Crystal  System  Method  Remark  Result
reaction Ru(C2H5)Cp(CO)2* + H* → Ru(C2H5)(CO)2* + CpH* on Ru(10-11)  -  rev-vdW-DF2  the saddle is only one stage's, and another may be higher; DFT didn't follow the whole path  transition-state Ru–C bond length for the bond being broken 2.19 Å; transition-state C–H distance for the bond being formed 1.59 Å; imaginary frequency of the transition state (magnitude, rigid slab) 957 cm-1; Bader charge on the adsorbate in the transition state (net) -1.36 e; ΔZPE‡ (forward) -0.08 eV
reaction Ru(dmbd)(CO)3* → Ru(CO)3* + dmbd* on Al-terminated RuAl(100) precovered with 1.2 dmbd per nm²  1.61 nm² cell, dmbd: 2,3-dimethylbutadiene  rev-vdW-DF2  -  transition-state Ru–C bond length for the bond being broken 2.63 Å; imaginary frequency of the transition state (magnitude, rigid slab) 123 cm-1; Bader charge on the adsorbate in the transition state (net) -1.76 e; ΔZPE‡ (forward) -0.05 eV